Computed values

α-cristobalite SiO2(101) with 4.9 Si-H per nm², etch step (*O)3SiH + HF(g) + H2O(g) → (*O)3SiF + H2(g) + H2O(g) (HF replacing H, with H2O as the proton's relay), lateral cell size: 1.63 nm²
functional: r2SCAN+rVV10
Hirshfeld charge on the reacting F atom at the transition state: -0.20 e
Hirshfeld charge on the reacting O atom at the transition state: -0.11 e
highest occupied eigenvalue of the reacted slab, referenced to the vacuum level, with no gas-phase products present: -8.30 eV
lowest unoccupied orbital energy ε_LUMO of the slab relative to E_vac (post-step, any volatile product removed): -0.94 eV
Δμ⊥ per cell (outward positive, post-step minus pre-step surface, any gas product gone): -0.16 e Å